Simulation summary

Calculations on the reaction Hf(MeCp)2Me2 → Hf(MeCp)Me2* + MeCp* (Hf(MeCp)2Me2 = dimethylbis(methylcyclopentadienyl)hafnium) at a full inhibitor layer of acetylacetone (enol) (bound by Hacac → C5H7O2* + ½ H2; 2.7 per nm²) on clean W(110) surface (supercell area of 1.48 nm²) with rev-vdW-DF2//r2SCAN+rVV10 (remark: not checked against measurements; from a constrained structure, not a true saddle; the inhibitors move aside, over an unknown barrier) yield a transition-state level, with the zero of energy at the separated reactants of 6.96 eV and an Ea from the adsorbed state of 7.55 eV.
Calculations on the reaction O-[C6H11]* + Hf(NMe2)4 → O-Hf(NMe2)3* + [C6H11]NMe2* (Hf(NMe2)4 = tetrakis(dimethylamido)hafnium) at a full inhibitor layer of 3-hexyne (bound by hexyne + H* → C6H11*; 2.8 per nm²), less one molecule per cell, on wurtzite-type CoO(0001) surface with a bridging OH coverage of 5.7 nm⁻² (model of the native oxide of Co) (surface cell area 1.40 nm², p = 10 Pa) with transition-state theory on rev-vdW-DF2//r2SCAN+rVV10 (remark: not checked against measurements; an unconfirmed saddle; the product can fall back, so it assumes a further step that takes 1 s; this method nearly closes the oxide's gap; with estimated vibrations) yield a log10(net TOF / s⁻¹) at 150 °C, without competing reactions of -18.1, a log10(net TOF / s⁻¹) at 250 °C, without competing reactions of -17.7 and a log10(net TOF / s⁻¹) at 350 °C, without competing reactions of -18.3.